Computed values

compound, space group, case, theory, remark, substitution energy [eV]
trigonal Se, P3_121, "substitutional chlorine dopant (Cl_Se), (0001)-oriented, in-plane biaxial strain of -2.25%, 1 of 27 sites doped", PET-OMat-S+D3(BJ) (machine-learned potential), -, -0.17
trigonal WTaS2Se2, P3m1, "yttrium incorporated on the tantalum sublattice (Y_Ta) (next to 3 S and 3 Se), 1 out of 6", PBE+D3(BJ), -, 0.20
orthorhombic GaMg6Sb, Pmm2, "silicon incorporated on the antimony sublattice (Si_Sb), 1 out of 4", PBEsol, -, 0.64
Ba2NaOsO6, Fm-3m, "Cs substituting for Ba, 1 in 8", PET-OMat-S (machine-learned potential), -, 3.08
triclinic As3SbSe3Te3, P1, "tin incorporated on the arsenic sublattice (Sn_As) (next to 3 Se and 3 Te), 1 out of 9", PBEsol, doubtful, -0.59
LuIn2GaO6, R3, "F substituting for O (site 1 of 2), 1 in 24", PBE, -, -0.02
Nb4AsP3, Cc, "Se substituting for P (site 2 of 3), 1 in 12", PBE, -, 0.56
trigonal Al2InP3, P3m1, "tin incorporated on the aluminum sublattice (Sn_Al) (site 1 of 2), 1 out of 8", TPSS, doubtful: it includes the strain energy of another functional's geometry, 1.96
tetragonal Pd2SrGe2, I4/mmm, "gallium incorporated on the germanium sublattice (Ga_Ge), 1 out of 10", r2SCAN, -, -0.09
monoclinic SnGeSb2Te5, Cm, "bromine incorporated on the tellurium sublattice (Br_Te) (site 2 of 5), 1 out of 20", PBEsol, doubtful: it includes the strain energy of another functional's geometry, -0.96
CsI, Fm-3m, "Se substituting for I, 1 in 16", PBE, doubtful: it includes the strain energy of another functional's geometry, 2.53
Ti2GeSi3, P2, "Bi substituting for Ge (site 1 of 2), 1 in 6", PBEsol, -, 1.95
rhombohedral NbTaCN, R3m, "zirconium incorporated on the niobium sublattice (Zr_Nb), 1 out of 7", PBE, -, -1.17
rhombohedral Al2Ga3As5, R3m, "phosphorus incorporated on the arsenic sublattice (P_As) (site 1 of 5), 1 out of 20", PBEsol, -, -0.16
Cu3Au-type InPt3, -, "silver incorporated on the indium sublattice (Ag_In), 1 out of 8", PBEsol, -, 1.88
tetragonal Cr2Nb2CN, P4mm, "zirconium incorporated on the niobium sublattice (Zr_Nb) (next to 4 C and 1 N), 1 out of 8", r2SCAN, -, -0.21
trigonal TiZrHfSe6, P3m1, "niobium incorporated on the zirconium sublattice (Nb_Zr), 1 out of 4", PBE+D3(BJ), -, 1.64
rhombohedral InHg, R-3m, "zinc incorporated on the indium sublattice (Zn_In), (0001)-oriented, in-plane biaxial strain of +2.4%, 1 of 16 sites doped", PBEsol, -, 0.39
trigonal PtHfSe2Te2, P3m1, "antimony incorporated on the tellurium sublattice (Sb_Te) (next to 3 Pt), 1 out of 8", r2SCAN+D3(BJ)-ATM, doubtful: it includes the strain energy of another functional's geometry, 0.43
Al2PAs, Pm, "Se substituting for As (site 2 of 3), 1 in 6", SevenNet-0 (machine-learned potential), -, -0.49
ScBS3, I-4m2, "Si substituting for B, 1 in 5", LDA, doubtful: it includes the strain energy of another functional's geometry, -1.43
orthorhombic MgGeN2, Pna2_1, "copper incorporated on the magnesium sublattice (Cu_Mg), 1 out of 8", LDA, -, 3.94
rhombohedral AlGaO3, R3c, "germanium incorporated on the aluminum sublattice (Ge_Al), 1 out of 8", r2SCAN, -, 6.84
monoclinic Sn2Si3C4Ge, Cm, "nitrogen incorporated on the carbon sublattice (N_C) (site 4 of 4), 1 out of 12", LDA, doubtful: it includes the strain energy of another functional's geometry, -1.29